Calculated properties

1. α-cristobalite SiO2(101) with 4.9 single silanols per nm², etch step (*O)2SiF2 + HCOOH(g) → (*O)SiF2(OCHO) + *OH (HCOOH breaking the Si-O back bond; once the site has reacted with 1 HF), 1.63 nm² cell: HSE06-D3(BJ)//r2SCAN+rVV10 with a CCSD(T) cluster correction (remark: r2SCAN+rVV10 missed its lab check on barriers; a higher saddle may lie on the way) activation energy from the adsorbed state 0.88 eV, transition state energy E_TS referenced to the free reactants 0.24 eV, reverse barrier height 0.10 eV, ΔE‡_overall (maximum of E_j − E_i with state j after state i) 1.01 eV
2. Si(100)-(2×1), with one Cl on each dimer atom, etch step (*Si)GeCl3 → *SiCl + GeCl2(g) (GeCl2 leaving; once the site has reacted with 2 Cl2; Ge in place of the reacting Si atom), 1.18 nm² cell: r2SCAN+rVV10 (remark: this method missed its lab check on barriers; includes the strain of a crowded layer) E_a (relative to an intermediate) 0.27 eV, activation energy of the reverse reaction, measured from the adsorbed products 0.82 eV, max_(i<j) (E_j − E_i) along the reaction path, including desorption 0.36 eV